DFT results

At the harmonic transition-state theory on optB88-vdW//rev-vdW-DF2 level, the surface reaction Ru(CH2CHCHCH2)(CO)3(ads) → Ru(CO)3(ads) + CH2CHCHCH2(ads) on CO-covered Ru(0001) (7.5 CO per nm²) (in-plane cell area 1.59 nm²) (remark: the same calculation in rev-vdW-DF2 missed its lab check on clean surfaces' barriers; the saddle has no imaginary mode on a rigid slab; may be too fast, as any rise to the separated fragments isn't counted) shows a log₁₀ of the forward rate constant k_f (s⁻¹) at 200 °C of -0.2, a log₁₀ of the forward rate constant k_f (s⁻¹) at 300 °C of 2.3, a log₁₀ of the forward rate constant k_f (s⁻¹) at 400 °C of 4.0 and a log10(reaction probability per collision from the gas) at 300 °C, site blocking by the layer ignored of 0.0.
At the r2SCAN meta-GGA level, a C(Si)-C(Si) pair in beta-Si3N4 (total spin moment of 1 μB in the +1 charge state and 0 μB in the 0 charge state, with a metastable structure in the +1 charge state) (remark: the pair isn't bound at some charges; such energies were too low in their lab check) shows a classical (Franck-Condon) emission energy for radiative electron capture at charge +1 of 4.07 eV and a vertical optical ionization energy, hole to the valence band, initial charge state +1 of 0.91 eV.